Calculations on HfCu2I6(11-22) surface (P-3) with r2SCAN+rVV10 yield a surface energy per unit area of 0.1 J/m2.
With r2SCAN meta-GGA, we obtain for the (01-1) surface of MgHfGe3O9 (P-1) a surface energy per unit area of 1.2 J/m2.
With r2SCAN meta-GGA, we obtain for the (110) surface of YSn4 (I4/m) a surface energy per unit area of 0.5 J/m2.
With r2SCAN meta-GGA, we obtain for Al2AgF7(2 1 1) surface (Imma) (remark: may be polar) a surface energy per unit area of 0.7 J/m2.
Calculations on the (110) surface of RbNbO3 (Pm-3m) with r2SCAN+rVV10 yield a surface energy per unit area of 1.0 J/m2.
Calculations on Al2InSb3(0 1 0) surface (Cc) with r2SCAN+rVV10 yield a surface energy per unit area of 0.7 J/m2.
Calculations on the (111) surface of Ca2NbO4 (Pbca) with r2SCAN meta-GGA yield a surface energy per unit area of 1.0 J/m2.
With r2SCAN meta-GGA, we obtain for NiCu2Si(10-12) surface (P-3m1) (no spin) (remark: perhaps lowered by a distortion) a surface energy per unit area of 1.0 J/m2.
With r2SCAN meta-GGA, we obtain for the (011) surface of KGa3O5 (P212121) a surface energy per unit area of 0.9 J/m2.
With r2SCAN+rVV10, we obtain for the (101) surface of ZrGe (Cmcm) a surface energy per unit area of 1.4 J/m2.
Calculations on TaZr2NaC2S2(01-18) surface (R-3m) with r2SCAN meta-GGA yield a surface energy per unit area of 0.9 J/m2.
Calculations on MoAlZnO4(11-20) surface (R3m) with r2SCAN meta-GGA yield a surface energy per unit area of 2.0 J/m2.
Calculations on Ir6RuLa12(21-31) surface (R-3) with r2SCAN meta-GGA yield a surface energy per unit area of 0.7 J/m2.
With r2SCAN+rVV10, we obtain for the (110) surface of V2MoRu (Fm-3m) a surface energy per unit area of 3.4 J/m2.
With r2SCAN meta-GGA, we obtain for Sr2TeF2(1 0 2) surface (I4/mmm) a surface energy per unit area of 0.6 J/m2.
With r2SCAN meta-GGA, we obtain for the (100) surface of GaAl3O6 (Pc) a surface energy per unit area of 1.6 J/m2.
With r2SCAN meta-GGA, we obtain for Al6InCu7O14(11-20) surface (P6_3/m) a surface energy per unit area of 1.1 J/m2.
Calculations on Os3Nd2SrSi9(3 1 0) surface (Fmm2) with r2SCAN meta-GGA yield a surface energy per unit area of 1.4 J/m2.
Calculations on Hf3Lu2(0 0 1) surface (P2/m) with r2SCAN meta-GGA yield a surface energy per unit area of 1.1 J/m2.
Calculations on the (001) surface of Mo41C38 (Imm2) with DFT (PBEsol) yield a surface energy per unit area of 1.4 J/m2.
With r2SCAN meta-GGA, we obtain for NbO2(0 1 1) surface (P2_1/c) a surface energy per unit area of 1.1 J/m2.
Calculations on CdBi2GeS6(0 1 0) surface (Pmn2_1) with r2SCAN+rVV10 yield a surface energy per unit area of 0.2 J/m2.
Calculations on Ga4Ag4HfSc7(2 1 1) surface (P-43m) with r2SCAN meta-GGA yield a surface energy per unit area of 1.5 J/m2.
With r2SCAN meta-GGA, we obtain for Pd2Y3(1 1 1) surface (P4/mbm) a surface energy per unit area of 1.1 J/m2.
With r2SCAN meta-GGA, we obtain for La2NSe(1 0 3) surface (P4/nmm) a surface energy per unit area of 0.6 J/m2.
With r2SCAN+rVV10, we obtain for the (101) surface of ZnSe2O5 (Pbcn) a surface energy per unit area of 0.5 J/m2.
With r2SCAN+rVV10, we obtain for the (112) surface of CaLa2Sb2Te3 (P4/nmm) a surface energy per unit area of 0.6 J/m2.
With r2SCAN meta-GGA, we obtain for Ni4LaB(0001) surface (P6/mmm) (no spin) a surface energy per unit area of 1.7 J/m2.
Calculations on ZnO(21-30) surface with r2SCAN meta-GGA yield a surface energy per unit area of 1.2 J/m2.
With r2SCAN+rVV10, we obtain for D022 Al3V(1 0 1) surface a surface energy per unit area of 2.2 J/m2.
With r2SCAN meta-GGA, we obtain for GaSi3C3N(01-15) surface (R3m) (remark: may be polar) a surface energy per unit area of 3.2 J/m2.
With r2SCAN meta-GGA, we obtain for AlZn2(01-11) surface (P-3m1) a surface energy per unit area of 0.7 J/m2.